Calculated properties

## CeB4 (cerium tetraboride) (space group #127), (221) face
DFT-PBEsol results
surface energy γ: 2.2 J/m2

## MnIrO4 (space group #109), (110) face
DFT-r2SCAN results
surface energy γ: 1.8 J/m2

## BaMg2O3 (space group #164), (10-10) face, another cut
DFT-r2SCAN results
remark: perhaps lowered by a distortion
surface energy γ: 0.6 J/m2

## HfIr (space group #11), (10-1) face
DFT-r2SCAN results
surface energy γ: 2.0 J/m2

## Fe4AlSi3 (space group #123), (112) face, no spin
DFT-r2SCAN results
surface energy γ: 2.4 J/m2

## MnSiO3 (space group P21/c), (011) surface
r²SCAN+U results
surface energy γ: 1.1 J/m2

## ZrGe2 (zirconium digermanide) (space group #63), (131) face
DFT-r2SCAN results
surface energy γ: 1.3 J/m2

## YGaN2 (space group #33), (320) face
DFT-r2SCAN results
surface energy γ: 1.4 J/m2

## B2 ScRu (space group #221), (310) face
DFT-r2SCAN results
surface energy γ: 2.2 J/m2

## Ni2HfSb (space group #194), (0001) face, no spin
DFT-r2SCAN results
remark: perhaps lowered by a distortion
surface energy γ: 0.7 J/m2

## SrCu2GeSe4 (space group Ama2), (100) surface
DFT-r2SCAN results
surface energy γ: 0.5 J/m2

## Y4SiN3 (space group #194), (21-30) face
DFT-r2SCAN results
surface energy γ: 1.4 J/m2

## Heusler LiNi2Sn, (111) face, no spin
DFT-r2SCAN results
surface energy γ: 1.2 J/m2

## LiHgAsO4 (space group #63), (001) face
DFT-r2SCAN results
surface energy γ: 0.3 J/m2

## Bi5O2S5 (space group #12), (010) face
DFT-r2SCAN results
surface energy γ: 0.2 J/m2

## InSbSe (space group #164), (10-13) face
DFT-r2SCAN results
surface energy γ: 0.4 J/m2